{"formula": "Y2Se2Te", "sg": "I-4m2", "xc": "GW (G0W0 from PBE)", "calculated minimum vertical band gap [eV]": 1.589}